Calculated properties

compound & space group & system & method & result \\
\hline
Mg4Ag5Bi & P4/mmm & (110) surface, 4.8 Å film & HLE17 & work function 4.27 eV \\
Pt$_{3}$AgZn$_{2}$ & P4/mmm & point defect V$_{\mathrm{Zn}}$[0], vs. pure elements, 24 atoms/cell & r2SCAN & defect formation energy 2.24 eV \\